Compound & Space group & System & Functional & Cell volume per atom [Å³ per atom] \\
\hline
monoclinic In$_2$GeSiO$_7$ & Cm & -1% uniaxial strain parallel to [100] & PET-OMAD-S (machine-learned potential) & 12.4 \\
GeSi2O6 & C2 & +2% biaxial strain in the (001) plane & PBEsol & 13.5 \\
trigonal Zn$_8$S$_3$Se$_3$Te$_2$ & P3m1 & - & r2SCAN+D3(BJ)-ATM & 22.6 \\
orthorhombic WMoGeSi$_3$ & Amm2 & - & PET-OMat-S (machine-learned potential) & 14.0 \\